First-principles data

At the DFT (r2SCAN) level, cubic Fe3 Ge4 Ni24 Sb1 [Pm-3m] shows a shear modulus of 90 GPa and a Young's modulus of 235 GPa.
According to DFT (r2SCAN), orthorhombic C1 Fe2 Ga1 Th1 [Cmcm] has a shear modulus of 70 GPa and a Young's modulus of 180 GPa.
At the r2SCAN+U level, monoclinic Mg3 O4 V1 [P2/c] shows a shear modulus of 127 GPa and a Young's modulus of 306 GPa.
At the DFT (r2SCAN) level, tetragonal C1 Co1 Th1 [P4$_2$/mmc] shows a shear modulus of 44 GPa and a Young's modulus of 120 GPa.